First-principles data

GaAl4AsSb4 (No. 160) by HSE -> E_f -0.31 eV per atom
SrPdSb (No. 194) by HSE03+SOC (remark: without LO-TO splitting) -> top zone-centre optical mode 197 1/cm
BePb3S2Te2 (No. 160) by GGA-PBEsol (remark: without LO-TO splitting) -> top zone-centre optical mode 478 1/cm
CsRb2ReO4 (No. 82) by HSE -> E_f -1.62 eV per atom
Hf4RhIn (No. 123), (001)-plane biaxial strain: -1.2% by r2SCAN+rVV10 -> D(E) averaged from about 0.2 eV below to about 0.2 eV above EF 0.597 states/eV per atom
Cd3ZnS3Se (No. 160) by LDA -> Debye temperature from elastic constants 238.0 K
CsYIn2Br6 (No. 146), constrained to the CsLaIn2Br6 lattice by HSE (remark: doubtful: two programs disagree under PBEsol) -> theoretical direct gap Eg,dir 4.262 eV
La2NiZn (No. 38), (001)-plane biaxial strain: -1.5% by r²SCAN -> min. optical phonon freq. at Γ (imag. as negative) 54.21 1/cm
TiRhAl5 (No. 123) by HSE -> E_f -0.66 eV per atom
PtSi2 (No. 225) by GGA-PBEsol (remark: without LO-TO splitting) -> top zone-centre optical mode 303 1/cm
NbVMo4 (No. 65) by r2SCAN+rVV10+SOC -> average volume per atom 15.5 A^3/atom
Rb2Li3I5 (No. 12) by GGA-PBEsol -> average distance from Rb to its 7 nearest neighbors 3.677 Å